First-principles data

Compound  Space group  System  Method  Result
B2NP  I-42d  +1% uniaxial strain along [100]  r2SCAN-L  energy relative to the unstrained cell 1.132 meV/atom; uniaxial stress, positive in tension 4.506 GPa
ilmenite-type ZnGeO3  R-3  +3% biaxial strain in the (11-20) plane, other dimensions held  rigid-ion Morse (force field)  energy relative to the unstrained cell 21.08 meV/atom; mean in-plane stress, positive in tension 10.39 GPa
SnS (tin sulfide)  P3m1  -0.75% biaxial strain in the (0001) plane  r2SCAN+rVV10  energy relative to the unstrained cell 0.692 meV/atom; mean in-plane stress, positive in tension -0.522 GPa
MgB2GeN4  I-42m  -2.4% uniaxial strain along [100]  DFT (PBEsol)  energy relative to the unstrained cell 3.567 meV/atom; uniaxial stress, positive in tension -5.482 GPa
GaAlS2Se  Cm  -0.5% biaxial strain in the (100) plane  rVV10  energy relative to the unstrained cell 0.333 meV/atom; mean in-plane stress, positive in tension -0.461 GPa
ordered Cu2Sn0.5Ge0.5S3  Cm  +3% biaxial strain in the (100) plane  DFT (PBEsol)  energy relative to the unstrained cell 15.68 meV/atom; mean in-plane stress, positive in tension 4.322 GPa
AgCu2AsTe4  I-42m  +1.6% biaxial strain in the (001) plane  hybrid DFT (HSE06)  energy relative to the unstrained cell 2.381 meV/atom; mean in-plane stress, positive in tension 0.833 GPa
Si-III  -  -1.6% biaxial strain in the (001) plane  hybrid DFT (HSE06)  energy relative to the unstrained cell 6.663 meV/atom; mean in-plane stress, positive in tension -3.733 GPa
ordered In0.5Ga0.5Se0.5Te0.5  P3m1  -0.5% biaxial strain in the (0001) plane  r2SCAN+D4+SOC  energy relative to the unstrained cell 0.401 meV/atom; mean in-plane stress, positive in tension -0.435 GPa
ordered Ga0.125Al0.875N  Cmmm  +2% biaxial strain in the (001) plane, other dimensions held  PET-OMat-S (machine-learned potential)  energy relative to the unstrained cell 13.81 meV/atom; mean in-plane stress, positive in tension 12.26 GPa
pyrite-type SnO2  -  +1% uniaxial strain along [111], other dimensions held  PET-MAD-S 1.6 (machine-learned potential)  energy relative to the unstrained cell 1.310 meV/atom; uniaxial stress, positive in tension 3.779 GPa
3R-MoSe2  -  -1.2% biaxial strain in the (0001) plane  r2SCAN+D3(BJ)  energy relative to the unstrained cell 4.453 meV/atom; mean in-plane stress, positive in tension -2.824 GPa
ordered Cd0.25Hg0.25Zn0.5Se  Cm  -1% uniaxial strain along [100]  Stillinger-Weber (force field)  energy relative to the unstrained cell 0.597 meV/atom; uniaxial stress, positive in tension -0.773 GPa
rhombohedral graphite (C)  R-3m  -1% uniaxial strain along [11-20]  DFT (LDA)  energy relative to the unstrained cell 3.119 meV/atom; uniaxial stress, positive in tension -10.88 GPa
Na2Li2CaP2 (sodium lithium calcium phosphide)  R-3m  -0.8% uniaxial strain along [1-100]  DFT (LDA)  energy relative to the unstrained cell 0.339 meV/atom; uniaxial stress, positive in tension -0.717 GPa
ordered Ge0.375Si0.625  P-4m2  +2.4% biaxial strain in the (110) plane  Tersoff (force field)  energy relative to the unstrained cell 10.84 meV/atom; mean in-plane stress, positive in tension 3.370 GPa
3R-CuInO2  -  +1.5% uniaxial strain along [11-20]  DFT (r2SCAN)  energy relative to the unstrained cell 1.322 meV/atom; uniaxial stress, positive in tension 2.055 GPa
Na2TlInF6 (sodium thallium indium fluoride)  R3  +4.5% shear strain between [0001] and [11-20]  DFT (PBEsol)  energy relative to the unstrained cell 1.271 meV/atom; shear stress 0.548 GPa
Hg3In3As2PSe3  Cm  +4.5% biaxial strain in the (010) plane, other dimensions held  hybrid DFT (HSE06)  energy relative to the unstrained cell 43.90 meV/atom; mean in-plane stress, positive in tension 4.640 GPa
BaAl2Se2Te2  Cccm  -1% uniaxial strain along [100]  DFT (PBEsol)  energy relative to the unstrained cell 0.616 meV/atom; uniaxial stress, positive in tension -0.628 GPa
SbSO  I4/mmm  -2% uniaxial strain along [110]  HISS  energy relative to the unstrained cell 4.942 meV/atom; uniaxial stress, positive in tension -4.667 GPa
Ba2LaTaO6 (barium lanthanum tantalum oxide)  R-3  -3% biaxial strain in the (0001) plane, other dimensions held  PET-OMat-S (machine-learned potential)  energy relative to the unstrained cell 29.74 meV/atom; mean in-plane stress, positive in tension -10.28 GPa
ordered Sc0.25In0.5Ga0.25N  C2/m  -1.5% biaxial strain in the (010) plane  PET-MAD-S 1.6 (machine-learned potential)  energy relative to the unstrained cell 6.689 meV/atom; mean in-plane stress, positive in tension -6.420 GPa
AlVO4 (aluminum vanadium oxide)  F-43m  +1% biaxial strain in the (001) plane  DFT (PBEsol)  energy relative to the unstrained cell 0.859 meV/atom; mean in-plane stress, positive in tension 0.697 GPa